crystal  space group  case  method  remark  result
Ag2In3  P-3m1  -  MACE-MPA-0 (machine-learned potential)  without LO-TO splitting  highest optical phonon frequency at Γ 129 cm⁻¹
NbAs2  C2/m  neutral As-on-Nb antisite, 36-atom cell, As-rich  PET-OMat-S (machine-learned potential)  -  formation energy E_f 1.68 eV